DFT results

rock-salt indium phosphide, P-site Sb (Sb_P), 1 out of 16
functional: BLYP
average DOS within approximately ±0.4 eV of the Fermi level: 0.531 states/eV per atom